Task: estimate the PBEsol (partly with r2SCAN force constants) + T-matrix and Boltzmann transport result for Fe_B in cubic boron nitride in F-43m (charge +1, no free-carrier scattering, 1e20 defects/cm³) (remark: the same calculation in r2SCAN missed its lab check on dopants that give free carriers; the defect's scattering is probably a little low; from a small supercell, whose images affect the defect strongly).
Answer: lattice contribution to the thermal conductivity at 200 K 593 W/(m·K), lattice contribution to the thermal conductivity at 400 K 331 W/(m·K) and lattice contribution to the thermal conductivity at 600 K 275 W/(m·K)

Experimentally, ZrAl3 (phase not stated) has a work function of 3.31 eV (1400 K, approximate).
Q: What does rev-vdW-DF2 give for the (101) surface of tetragonal zirconium trialuminide in I4/mmm (outer planes as cut: Al/Al/Zr/Al at depths of 0.0/0.5/1.0/1.5 Å, axes: 4.0 × 4.0 × 17.3 Å) (remark: not checked against measurements)?
A: The electron work function is 4.25 eV.